Computed values

Within rev-vdW-DF2, an ordered monolayer of the amine C12H27N (R-NH2 → RNH2*, R = dodecyl) on bare Ru(10-10) surface (4.36 molecules per nm², 1 per cell) (remark: this kind of calculation missed its lab check) is found to have a film thickness from the topmost atom of the uncoated substrate to the topmost atom of the monolayer, ignoring hydrogen of 14.1 Å.

Within rev-vdW-DF2, an ordered monolayer of the carboxylic acid C12H22O2 (R-COOH → RCOO* + ½ H2, R = undec-10-enyl) on bare Ir(111) surface (5.24 molecules per nm², 1 per cell) (remark: this kind of calculation missed its lab check) is found to have a film thickness from the topmost atom of the uncoated substrate to the topmost atom of the monolayer, ignoring hydrogen of 15.3 Å.

Within rev-vdW-DF2, an ordered monolayer of the carboxylic acid C8H8O2 (R-COOH → RCOO* + H*, R = benzyl, H* on a surface anion) on bare wurtzite ZnO(10-10) (2.98 molecules per nm², 1 per cell) (remark: this kind of calculation missed its lab check) is found to have a film thickness from the topmost atom of the uncoated substrate to the topmost atom of the monolayer, ignoring hydrogen of 6.1 Å.

Within rev-vdW-DF2, an ordered monolayer of the amine C10H6F17N (R-NH2 → RNH2*, R = 1H,1H,2H,2H-perfluorodecyl) on bare RuAl(110) (3.19 molecules per nm², 2 per cell) (remark: this kind of calculation missed its lab check; r2SCAN+rVV10's magnetism here may be an artefact) is found to have a film thickness from the topmost atom of the uncoated substrate to the topmost atom of the monolayer, ignoring hydrogen of 12.9 Å.

Within rev-vdW-DF2, an ordered monolayer of the carboxylic acid C8H8O2 (R-COOH → RCOO* + H*, R = benzyl, H* on a surface anion) on clean rutile TiO2(110) slab (5.23 molecules per nm², 2 per cell) (remark: this kind of calculation missed its lab check; sensitive to the slab's thickness; not every molecule is bonded to the surface; protons moved, so the layer isn't quite the equation's product) is found to have a film thickness from the topmost atom of the uncoated substrate to the topmost atom of the monolayer, ignoring hydrogen of 7.1 Å.